First-principles data

1. Ga-doped tetragonal (P42/nmc) ZrO2 with Ga on 6.25% of cation sites and compensating vacancies on 1.56% of O sites, clamped to the polar phase's (111) plane at 0% biaxial strain, in its own lowest orientation, one quasi-random Zr30Ga2O63 cell: r²SCAN+rVV10 (remark: not checked against measurements) mean optical permittivity 5.02
2. beta-Ga2O3, Pd in an interstitial position, in the lowest form on its migration path: HSE (remark: a rival form or path lies close; not checked against measurements) lowest principal value of the elastic dipole (positive if it expands the crystal) (charge +2, Fermi level at the valence band top) 8.9 eV, middle principal value of the elastic dipole (positive if it expands the crystal) (charge +2, Fermi level at the valence band top) 18.8 eV, highest principal value of the elastic dipole (positive if it expands the crystal) (charge +2, Fermi level at the valence band top) 28.5 eV